Task: estimate the r²SCAN result for cubic F$_6$GaKLiTl in F$\bar{4}$3m, #216.
Answer: self-trapping energy for holes 1.06 eV and position of the hole polaron level relative to the valence band edge 2.52 eV